DFT results

tetragonal LaTa2Ge2 (I4/mmm), (100)-plane biaxial strain: +0.75% by TASK → density of states within about 0.2 eV of the Fermi energy 0.262 states/eV per atom
orthorhombic WCoPt6 (Fmmm) by HISS → density of states within about 0.2 eV of the Fermi energy 0.347 states/eV per atom, near-E_F spin polarization 1.19 %, max. atomic spin moment m_s 2.538 Bohr magnetons
Ge3SnC4 (Pm) by LDA → density of states within about 0.2 eV of the Fermi energy 0.267 states/eV per atom
orthorhombic ordered Ta0.75Nb0.25 (Cmcm) by LAK → density of states within about 0.2 eV of the Fermi energy 1.193 states/eV per atom
tetragonal V5Ru3 (P4/mmm), (001)-plane biaxial strain: +1.5% by LDA → density of states within about 0.2 eV of the Fermi energy 1.139 states/eV per atom
orthorhombic YNi2B2 (Fddd), -2% strain applied along the [001] axis by PBEsol → density of states within about 0.2 eV of the Fermi energy 0.495 states/eV per atom, strain-induced change in total energy 1.601 meV per atom, uniaxial normal stress (compression negative) -2.378 GPa
tetragonal Au2AgZn (P4/mmm) by r2SCAN+D3(BJ) → density of states within about 0.2 eV of the Fermi energy 0.266 states/eV per atom, mean Fermi velocity ⟨v_F⟩ 10.43 10⁵ m/s
Ta4RhIn (I422) by optB86b-vdW → density of states within about 0.2 eV of the Fermi energy 0.969 states/eV per atom
hexagonal ordered Zr1.5Ti1.5Sn (P-6m2) by r2SCAN-L → density of states within about 0.2 eV of the Fermi energy 1.004 states/eV per atom
TaNi3 (Pmmn) by LDA (VWN) → density of states within about 0.2 eV of the Fermi energy 0.617 states/eV per atom
tetragonal Ti8Cr (I4/mmm) by BEEF-vdW → density of states within about 0.2 eV of the Fermi energy 1.931 states/eV per atom
γ-Cu3Sn, 12 GPa by PBEsol → density of states within about 0.2 eV of the Fermi energy 0.197 states/eV per atom, mean Fermi velocity ⟨v_F⟩ 12.93 10⁵ m/s
orthorhombic VFeCoNi (Pmmm), using the VFeCoAg cell parameters by PBEsol+SOC (remark: doubtful) → density of states within about 0.2 eV of the Fermi energy 0.650 states/eV per atom, max. atomic spin moment m_s 2.092 Bohr magnetons, magnitude of the largest atomic orbital magnetic moment 0.051 Bohr magnetons
tetragonal TiFePd2 (I4/mmm) by r2SCAN (remark: doubtful) → density of states within about 0.2 eV of the Fermi energy 0.609 states/eV per atom, mean Fermi velocity ⟨v_F⟩ 4.118 10⁵ m/s, near-E_F spin polarization -36.39 %, polycrystalline shear modulus in the Voigt-Reuss-Hill approximation 78.59 GPa, isotropic Young's modulus in the Voigt–Reuss–Hill (VRH) scheme 205.1 GPa, single-crystal elastic constant C11 229.1 GPa
HfSnPtTe6 (P3m1), at 4.5 GPa by LDA → density of states within about 0.2 eV of the Fermi energy 0.427 states/eV per atom
cubic MnRhCoAl (F-43m) by r2SCAN+rVV10 → density of states within about 0.2 eV of the Fermi energy 0.469 states/eV per atom, mean Fermi velocity ⟨v_F⟩ 2.442 10⁵ m/s, near-E_F spin polarization 29.06 %, max. atomic spin moment m_s 3.359 Bohr magnetons